DFT results

Hf2TaSe4Te2 [P3m1], +1% uniaxial strain along [1-100], other dimensions held
functional: rVV10
DOS near E_F (about ±0.2 eV): 0.401 states/eV per atom
total energy per atom referenced to zero strain: 0.708 meV atom⁻¹
uniaxial tensile stress (negative in compression): 0.882 GPa

tetragonal Ni2CrS4 [I-42m, No. 121]
functional: HSE12
theoretical energy gap: 0.00 eV

monoclinic W2Nb2Si3Ge [Pm, No. 6]
functional: r2SCAN
DOS near E_F (about ±0.2 eV): 0.439 states/eV per atom

cubic V6NiPt [Pm-3, No. 200]
functional: PET-OMat-S (machine-learned potential)
VRH shear modulus G: 88.93 GPa
polycrystalline Young's modulus (Hill): 232.3 GPa
elastic constant C11: 374.5 GPa
elastic constant C12: 111.8 GPa
elastic constant C44: 68.19 GPa
ν_H: 0.306